Interstitial F at the 1/2⟨110⟩ edge dislocation in Rh (Fm-3m) (Burgers vector 1/2⟨110⟩, line along ⟨112⟩, glide plane (111), one defect per 9.3 Å of line) was studied in PBEsol, where its nearest-neighbor distance of F in the bulk equals 1.98 Å and its Löwdin charge of F in the bulk equals -0.39 e.
Within DD-PBE0, the Cl_O defect in amorphous InGaZnO$_{4}$ (O site, first coordination shell in the undefected structure: 2 Ga (1.83, 1.85 Å) + 1 Zn (1.96 Å)) (remark: a learned potential made the glass; not checked against measurements; one site in one model) is found to have an energy of the oxygen vacancy filling reaction with half a molecule of Cl$_{2}$ (defect charge 0 unfilled and +1 filled, Fermi level at the conduction band minimum, negative if favoured) of -1.60 eV and an energy of the oxygen vacancy filling reaction with half a molecule of Cl$_{2}$ (defect charge +2 unfilled and +1 filled, Fermi level at the conduction band minimum, negative if favoured) of -2.42 eV.
Within rev-vdW-DF2, the RhAl(110) slab with one Ge atom substituted at the Al site 2.2 Å below its Al/Rh-terminated surface (remark: this method missed its lab check on pure metals) is found to have a substitution energy of Ge for Al relative to bulk Ge and bulk Al of 1.27 eV and a segregation energy E$_{seg}$ with respect to the same type of site at a depth of 4.3 Å (negative if this site is favoured) of -0.29 eV.
Within PBEsol on rescaled r2SCAN geometries, a freestanding 1.43-nm-thick (111)-oriented thin film of Au (Fm$\bar{3}$m) (number of atomic layers N = 6) (remark: not checked against measurements) is found to have an excess energy with respect to bulk at 0 K of 0.148 eV/atom and an effective surface energy γ$_{eff}$ at 0 K (excess energy per nominal area) of 0.99 J m⁻².
Fe on In's site in bixbyite In2O3 (Ia-3) (on the In site with 6 O neighbours at a mean 2.19 Å, net spin 4 μB at charge +1 and 5 μB at charge 0) was studied in HSE06 + one-dimensional multiphonon theory (remark: the host also self-traps holes; such values missed their lab check badly, and real capture can be far faster), where its σ$_{p}$ (direct multiphonon, 300 K, q = 0) equals 3.7e-15 cm², its σ$_{p}$ (direct multiphonon, 150 K, q = 0) equals 5.9e-15 cm², its σ$_{p}$ (direct multiphonon, 450 K, q = 0) equals 2.6e-15 cm², its nonradiative hole capture coefficient at room temperature, direct multiphonon emission, for a centre initially in charge state 0 equals 1.9e-08 cm³/s and its thermal activation energy of σ$_{p}$ near 300 K, hole capture by the defect in charge state 0 equals -0.02 eV.
Within harmonic transition-state theory on optB88-vdW//rev-vdW-DF2, the elementary step CH$_{2}$CHCO* + * → CHCHCO* + H* on Co(0001) (remark: the same calculation in rev-vdW-DF2 missed its lab check on barriers) is found to have a base-10 logarithm of the forward reaction rate constant in s⁻¹ at 200 °C of 9.6, a base-10 logarithm of the forward reaction rate constant in s⁻¹ at 300 °C of 10.3, a base-10 logarithm of the forward reaction rate constant in s⁻¹ at 400 °C of 10.7 and a lg(k$_{rev}$/s⁻¹) at 300 °C, site-normalised, unit coverages of 8.5.
A cobalt atom occupying a silicon lattice site in 4H-SiC (4H polytype, charge -1, spin 2, on the hexagonal site of Si, about Cs symmetry, nucleus: Co with 4 C at 1.98 to 2.00 Å, part of the defect and with the most spin) was studied in PBEsol on HSE06 geometries (remark: transition-metal guests' couplings missed their lab check; the ground state is unsure; not a gapped ground state in this method; the orbital term is left out, and may be large), where its isotropic hyperfine coupling constant of ⁵⁹Co equals -58.9 MHz and its b(⁵⁹Co) (defined by A$_{∥}$ = a + 2b) equals 10.5 MHz.
oxygen vacancy in amorphous indium–zinc oxide (In:Zn atomic ratio 1:1) (162-atom supercell, sample 1, E$_{F}$ at the CBM, referenced to ½O$_{2}$) was studied in DD-PBE0 (remark: a learned potential made the glass; not checked against measurements), where its formation energy of the most favorable site in the 0 charge state equals 2.35 eV.
The reaction MoCl5 → MoCl4* + Cl* at a full inhibitor layer of C6H6 (bound by C6H6 → C6H5* + ½ H2; 2.6 per nm²) on bare molybdenum(110) (1.54 nm² surface unit cell) was studied in optB88-vdW//r2SCAN+rVV10 (remark: not checked against measurements; other bonds change too; the inhibitors move aside, over an unknown barrier), where its reaction energy to the adsorbed products, relative to the separated reactants equals -3.14 eV.
AsH$_{3}$ on the wurtzite ZnO(10$\bar{1}$0) facet, hydroxylated with 3.0 terminal and 3.0 bridging OH per nm² and carrying 3.0 H$_{2}$O per nm² (molecularly adsorbed at 0.75 per nm²) was studied in RPBE-D3//r2SCAN+rVV10 (remark: not checked against measurements), where its ΔE$_{ads}$ (negative means binding) equals -0.34 eV.
Within LAK on r2SCAN geometries, a Ga atom (bonded to 4 O; to 5 O without the defect; 3.46 Å from the defect) at an O vacancy (charge 0; the missing O was bonded to 2 In and 1 Ga; nearest metals Ga at 1.5 Å, In at 1.7 Å, In at 2.7 Å, Ga at 3.1 Å and Ga at 3.2 Å) in a-In-Ga-O (cation ratio In:Ga = 1:1) (remark: such values missed their lab check; a learned potential made the glass) is found to have a ⁷¹Ga C_Q of -16.5 MHz.
wurtzite GaN with Zn on 4.17% of the cation sites and Si on 4.17% of the cation sites (stress-free, one quasi-random Ga44Zn2Si2N48 cell) was studied in PBEsol (remark: not checked against measurements), where its static dielectric constant perpendicular to c at fixed strain equals 10.20 and its static relative permittivity ε$_{r}$ along c at constant strain equals 11.26.